La<sub>2</sub>FeIr<sub>4</sub>Ge<sub>3</sub> in No. 115, neutral antisite Ge on the Ir sublattice (GeIr) (site 2 of 3), 30-atom supercell / r2SCAN meta-GGA (remark: not the ground state) / average outward displacement of the defect's nearest neighbors 0.073 Å / max. displacement of host atoms 0.078 Å
Au<sub>2</sub>ZnGa<sub>2</sub> in No. 164, (0001) surface plane, 10.5 Å thick / DFT (PBEsol) (remark: doubtful: the k-mesh, or the interpolation on it, may be too coarse) / E<sub>vac</sub> − E<sub>F</sub> 4.60 eV
BaPdTe, (110) film, about 11 Å thick (on the ordered crystal's own axes) / DFT (PBEsol) / unit cell dimension a 6.494 Å / unit-cell edge length b 16.11 Å / average nearest-neighbor distance ⟨d<sub>NN</sub>⟩ 2.840 Å / height difference Δz between the highest and lowest atoms 10.08 Å
Sr2IrCuO6 in I4/m, Cd substituting for Cu, 1 in 5 / r2SCAN meta-GGA (remark: not the ground state) / N(E) within ~0.4 eV of E<sub>F</sub> 0.189 states/eV per atom / DOS spin polarization near E<sub>F</sub> 10.65 % / total spin moment per cell 18.99 Bohr magnetons / largest single-site spin moment (m<sub>max</sub>) 1.321 Bohr magnetons
TaPt<sub>2</sub> in No. 139, (110) surface plane, 4.8 Å thick / HSE03+SOC (remark: doubtful: it includes the strain energy of another functional's geometry) / γ<sub>surf</sub> 1.92 J m⁻²
ordered CdS<sub>0.25</sub>Se<sub>0.5</sub>Te<sub>0.25</sub> in No. 38, neutral native Te interstitial (Te<sub>i</sub>), 32-atom simulation cell, with respect to the elemental phases / TM (remark: doubtful: it includes the strain energy of another functional's geometry) / E<sub>form</sub> 1.31 eV
ZnSnSbBi in R3m / MACE-MPA-0 (machine-learned potential) / bulk modulus B<sub>0</sub> 37 GPa
AuZn<sub>5</sub> in No. 11, (010) surface plane, 12.0 Å thick / HSEsol / E<sub>vac</sub> − E<sub>F</sub> 4.03 eV
Na<sub>2</sub>PdH<sub>6</sub> in No. 225, (111) surface plane, 4.2 Å thick / PET-OMat-S (machine-learned potential) / γ<sub>surf</sub> 0.15 J m⁻²
monoclinic MnGeO<sub>3</sub>, (001) surface plane, 10.3 Å thick / DFT-LDA (remark: not the ground state) / E<sub>vac</sub> − E<sub>VBM</sub> 4.88 eV
Ga<sub>4</sub>NP<sub>3</sub> in No. 156, (11-20) surface plane, 7.4 Å thick / r2SCAN meta-GGA / E<sub>vac</sub> − E<sub>VBM</sub> 5.66 eV
MgTiAuAg in No. 216, (110) surface plane, 4.6 Å thick / r²SCAN+rVV10 / E<sub>vac</sub> − E<sub>F</sub> 4.24 eV